First-principles data

[r2SCAN+rVV10] Pd2ZnBiO6 (Cccm): bulk modulus = 179 GPa
[r2SCAN+rVV10] Bi2LaO4Cl (P4/mmm): bulk modulus = 76 GPa
[r2SCAN+U] BeCl2 (I-42d): bulk modulus = 18 GPa
[r2SCAN+U] Pa2CeO7 (R-3m): bulk modulus = 203 GPa